Computed values

Compound, Space group, System, measured, Theory, Calculated VBM–CBM gap [eV]
CuGaIrPd, F4̄3m, -1% equibiaxial strain in (001), -, DFT-HSE06, 0.0
Mg4HfGe3O12, P-1, -, -, DFT-HSE06, 5.1
KLiS, P4/nmm, -, -, DFT-r2SCAN, 3.8
Nb2TiNi, P4mm, -, -, DFT-HSE06, 0.0
BaO₄Zn₃, Cmmm, -, -, DFT-HSE06, 1.7
seleninyl fluoride (SeOF₂), Pca2₁, -, -, r²SCAN0, 6.6
Cd₃PbS₂Se₂, C2, under +1.5% shear between [001] and [010], -, DFT-HSE06, 2.2
silver aluminium selenide (AgAlSe₂), P3m1, -1% equibiaxial strain in (0001), "unstrained AgAlSe2 (chalcopyrite, I-42d): band gap = 2.55 eV", OFR2, 1.1